Calculated properties

We ran GW (G0W0 from r²SCAN) on tetragonal Al5P2AsSb2 in I-4m2 and found that its calculated minimum direct energy gap is 1.635 eV. When tetragonal Sr4Ti3O10 in I4/mmm (ε_biax = -0.8% in the (110) plane) is calculated with TASK, the calculated minimum direct energy gap is 3.011 eV. When PbCd3Te4 in Cm is calculated with r2SCAN, the calculated minimum direct energy gap is 1.532 eV. When ZnAlBO4 in I-4 (-0.8% biaxial strain in the (001) plane) is calculated with DD-r²SCANH, the calculated minimum direct energy gap is 8.399 eV. We ran GW (G0W0 from PBEsol) on rhombohedral TlAsF6 in R-3 (ε_biax = -1.5% in the (11-20) plane) and found that its calculated minimum direct energy gap is 8.693 eV. We ran PBEsol+SOC on tetragonal NaCdP in P4/nmm and found that its calculated minimum direct energy gap is 0.190 eV. When orthorhombic Pb2Sn2SSe3 in Pmm2 is calculated with r2SCAN (remark: doubtful: the gap is so narrow that the bands may be crossed or inverted), the calculated minimum direct energy gap is 0.134 eV. When hexagonal In2GaAlO6 in P-6m2 (ε_biax = +0.8% in the (0001) plane) is calculated with PBEsol, the calculated minimum direct energy gap is 2.049 eV.